{"formula": "Cs2NaYSb2", "sg": "Ibam", "xc": "r2SCAN+SOC", "valence spin splitting [meV]": 0.00, "valence spin splitting coefficient α [eV Å]": 0.00, "conduction spin splitting [meV]": 0.00, "conduction spin splitting coefficient α [eV Å]": 0.00}
{"formula": "SiCCl3F3", "sg": "C2/m", "xc": "r2SCAN+SOC", "valence spin splitting [meV]": 0.00, "valence spin splitting coefficient α [eV Å]": 0.00, "conduction spin splitting [meV]": 0.00, "conduction spin splitting coefficient α [eV Å]": 0.00}